Ba2BiScO5 [Cmc21] | r²SCAN (remark: signs depend on the cell's orientation) | nonlinear optical coefficient d31: -4.15 pm/V | nonlinear optical coefficient d33: 3.41 pm/V | nonlinear optical coefficient d32: -2.01 pm/V
simple cubic barium bismuthate | r²SCAN (remark: has imaginary modes) | most negative phonon frequency: -295 cm-1
Sr2ScGaSe5 [Cmc21], calculated at 300 K | r2SCAN+rVV10 | 50% quantile of the κL-weighted phonon frequency distribution for a 100 nm grain size: 54 cm-1 | 90% quantile of the κL-weighted phonon frequency distribution for a 100 nm grain size: 137 cm-1
Y3O4Cl [Cmcm], at 600 K | r²SCAN | median mean free path of heat-carrying phonons: 2.6 nm | median group velocity vg of the heat carriers: 2.7 km s⁻¹ | median lifetime of heat-carrying phonons: 1.0 ps
Cu2FeSiS4 [Pmn21] | r²SCAN | largest phonon frequency in the Brillouin zone: 525 cm-1 | highest zone-center longitudinal optical phonon frequency: 524 cm-1 | average phonon frequency ⟨ω⟩: 239 cm-1 | Debye temp. (from avg. phonon frequency): 459 K | largest phonon band gap: 106 cm-1 | zero-point vibrational energy: 44.5 meV atom⁻¹
InS [Pnnm], at 600 K | r²SCAN | median group speed of heat-carrying modes in the direction of best heat conduction: 1.6 km s⁻¹ | median phonon lifetime (heat-carrying modes, κ_max direction): 15 ps
BaSr(O2)2 [C2/m], electrons | r2SCAN with spin–orbit coupling | Seebeck coefficient at 600 K and a carrier concentration of 1e+18 cm⁻³: -724 μV K⁻¹ | Seebeck coefficient at 600 K and a carrier concentration of 1e+19 cm⁻³: -526 μV K⁻¹ | Seebeck coefficient at 600 K and a carrier concentration of 1e+20 cm⁻³: -329 μV K⁻¹ | Seebeck coefficient at 600 K and a carrier concentration of 1e+21 cm⁻³: -143 μV K⁻¹
Bi2GeO5 [Cmc21], calculated at 300 K | r²SCAN | median mean free path of heat-carrying phonons: 6.2 nm | median group velocity vg of the heat carriers: 1.9 km s⁻¹ | median lifetime of heat-carrying phonons: 4.1 ps
NaNbSe2 [P63/mmc] | HSE06 with spin–orbit coupling | intrinsic carrier concentration at 600 K: 9.2e+15 per cm³ | intrinsic carrier concentration at 900 K: 4.4e+17 per cm³
CaNiGa2 [Cmcm] | r²SCAN | bulk resistivity at room temperature: 18.0 uOhm cm
Cu2Cr3NbS8 [C2] | r²SCAN (remark: has imaginary modes) | most negative phonon frequency: -67 cm-1
Cu2AlBSe4 [I-4], calculated at 300 K | r²SCAN | cubic-to-harmonic force ratio in percent at classical thermal displacements: 18 | 4ph percentage of the scattering rate of heat-carrying modes: 9 | tunnelling contribution as a percentage of thermal conductivity: 3
half-Heusler zirconium nickel tin, conduction-band electrons | HSE06 with spin–orbit coupling | Seebeck coefficient at 900 K and a carrier concentration of 1e+18 cm⁻³: -159 μV K⁻¹ | Seebeck coefficient at 900 K and a carrier concentration of 1e+19 cm⁻³: -312 μV K⁻¹ | Seebeck coefficient at 900 K and a carrier concentration of 1e+20 cm⁻³: -269 μV K⁻¹ | Seebeck coefficient at 900 K and a carrier concentration of 1e+21 cm⁻³: -105 μV K⁻¹
Ta4AlC3 MAX phase | r²SCAN | averaged Ta self-IFC: 291 N/m | averaged Al self-IFC: 103 N/m | averaged C self-IFC: 282 N/m
Sc11Nb3O24 [P1] | r²SCAN | static dielectric constant ε0: 30.5
BaZnTe2O7 [Ama2] | r²SCAN | square of the largest thickness-shear coupling factor k: 0.8 % | largest thin-film piezoelectric coefficient e31,f: 0.49 C/m² | highest figure of merit for piezoelectric energy harvesting: 1.4 GPa